First-principles data

GGA-PBEsol run on ordered ScTe₀.₅Se₀.₅ (#187), +1.5% uniaxial strain along [0001] finished: 300 K lattice-scattering resistivity in the basal plane = 50.03 μΩ-cm, 300 K lattice-scattering resistivity along c = 39.77 μΩ-cm, EPC constant λ = 0.334, electron MFP at 300 K = 4.557 nm
r²SCAN+rVV10 run on TiTaCoAl₅ (#123) (remark: not the ground state) finished: total magnetic moment per atom = 0.4 Bohr magnetons per atom